r²SCAN+D3(BJ) gives H3I6Sc2Y in Cm a bulk modulus of 28 GPa.
PBE0-1/3 predicts that a neutral Sn-on-Mg antisite (site 1 of 2) in Mg2PbSnSe4 in Pmm2 (32-atom cell) has a calculated widest gap near the Fermi level of 1.669 eV and a calculated gap between filled and empty levels of 1.669 eV.
DFT (r2SCAN) predicts that Y-site Sc in GaIrY in Pnma (1 in 8) has a lattice constant a of 6.784 Å, a lattice constant b of 4.307 Å, a lattice constant c of 7.681 Å, a mean distance from the doped site to its 16 nearest neighbours of 3.198 Å and a change in volume per atom of -1.283 %.
DFT (r2SCAN) predicts that an AlC2Hf(110) slab in P4/mmm (9.0 Å film) has a mean distance to the nearest neighbour of 2.177 Å, a distance between the film's outermost nuclei of 6.836 Å and a shortest distance between two atoms of 2.066 Å.
DFT-LDA gives BiIn2Sb3 in P-6m2 a formation energy of 0.10 eV per atom.
DFT (PBEsol) gives an Al4Ge2La2Ni(100) slab in I4/mmm (6.3 Å film) a surface energy of 1.21 J/m².
DFT (PBEsol) predicts that MnRhZr2 in P4/mmm has a lattice constant a of 3.192 Å, a lattice constant c of 6.397 Å, a density of 8.670 g/cm³, a mean distance to the nearest neighbour of 2.746 Å and a shortest distance between two atoms of 2.726 Å.
DFT-LDA gives O-site P (site 1 of 3) in Mg5O6Zn in R32 (1 in 24) a net spin moment of the cell of 0.999 μB and a largest spin moment on one atom of 0.289 μB.
HSEsol predicts that an AuCu2Sn4(10-11) slab in R-3m (11.2 Å film) (remark: doubtful: it includes the strain energy of another functional's geometry) has a surface energy of 0.71 J/m².
DFT (r2SCAN) predicts that Pd-site Cu in Al2PdPtZr2 in P-6m2 (1 in 6) (remark: doubtful: the cells may differ in a second way, such as a distortion that only some of them made, so their differences needn't come from the stated change) has a lattice constant a of 4.483 Å, a lattice constant c of 5.972 Å, a mean distance from the doped site to its 11 nearest neighbours of 2.898 Å and a change in volume per atom of 0.557 %.
DFT (PBEsol) predicts that a Ni2Si2Zr(100) slab in I4/mmm (11.2 Å film) has a work function of 4.66 eV.
DFT (r2SCAN) gives a Ge6Mo2W(010) slab in Immm (16.4 Å film) a mean distance to the nearest neighbour of 2.656 Å, a distance between the film's outermost nuclei of 14.93 Å and a shortest distance between two atoms of 2.622 Å.
TM gives a Ba6N2P(010) slab in C2/m (4.1 Å film) a work function of 1.94 eV.
HSEsol gives ordered MoS0.5SeTe0.5 in C2/m a calculated smallest direct gap of 1.707 eV.
DFT (r2SCAN) gives Hf-site Sc (site 2 of 2) in C7Hf3Ta4 in P-1 (1 in 6) (remark: doubtful) a substitution energy of 0.08 eV.
optB88-vdW gives BaIr in Pnma a density of states within about 0.4 eV of the Fermi level of 0.578 states/eV per atom.
DFT (PBEsol) gives ordered Mg0.5Zn0.5Se in Pna2_1 (remark: without LO-TO splitting) a highest zone-center phonon of 292 cm⁻¹.
SOGGA predicts that a CdO4U(010) slab in Cmmm (14.1 Å film) has an electron affinity of 4.60 eV.
DFT (r2SCAN) gives P substituting for S (site 2 of 3) in Zn6S3Se2Te in Cm (1 in 9) a lattice constant a of 14.74 Å, a lattice constant b of 3.911 Å, a lattice constant c of 9.511 Å, a mean distance from the doped site to its 4 nearest neighbours of 2.302 Å and a change in volume per atom of -0.131 %.
hybrid DFT (HSE06) predicts that MoP2 in Cmc2_1 has a density of states within about 0.4 eV of the Fermi level of 0.120 states/eV per atom.
MACE-MPA-0 (machine-learned potential) gives a neutral vacancy on the In sublattice (site 2 of 8) in ordered InP0.625As0.375 in P3m1 (48-atom cell, from the pure elements) a formation energy of 2.61 eV.
HISS predicts that TbIr2Si2 in I4/mmm has a calculated band gap of 0.00 eV.
SOGGA gives a Co9Nb2Ta(0001) slab in R-3m (12.3 Å film) (remark: doubtful: it includes the strain energy of another functional's geometry) a surface energy of 3.08 J/m².
hybrid DFT (HSE06) gives an AlB2-type B2Ti(10-11) slab (12.1 Å film) a calculated band gap of 0.00 eV. Experimentally, bulk B2Ti (P6/mmm) has a band gap of 0 eV (a metal, no gap).
DFT (PBEsol) predicts that a Co6CuNi3(110) slab in Amm2 (7.6 Å film) has a work function of 4.67 eV.
B3LYP gives ordered In7.5Ga4.5Te6Se5As in Cm (close pair) (remark: doubtful: it includes the strain energy of another functional's geometry) an interaction energy of the pair (negative for attraction) of -0.471 eV.
r²SCAN+SOC gives a neutral native Zr interstitial in Pd4Sb4Zr3 in P1 (33-atom cell, from the pure elements) (remark: doubtful: it includes the strain energy of another functional's geometry) a formation energy of -1.30 eV.
MACE-MPA-0 (machine-learned potential) predicts that TaPt2Si3 in Pmc21 has a formation energy of -0.62 eV per atom.
r²SCAN+rVV10 predicts that Sb substituting for Te (next to 3 Ti) in TiMnTe4 in P-3m1 (1 in 16) has a lattice constant a of 3.840 Å, a lattice constant c of 12.57 Å, a mean distance from the doped site to its 3 nearest neighbours of 2.789 Å and a change in volume per atom of -1.336 %.
HISS predicts that an ordered In0.2Ga0.4Al0.4P(010) slab in Cm (5.9 Å film) has an ionization energy of 6.25 eV.
SevenNet-0 (machine-learned potential) gives ordered Mg0.2Zn0.8Pt in P4/mmm a lowest optical phonon at the zone centre (negative if imaginary) of 34.61 cm⁻¹.
SCAN gives a chalcopyrite MgSb2Sn(110) slab (9.2 Å film) an electron affinity of 4.47 eV.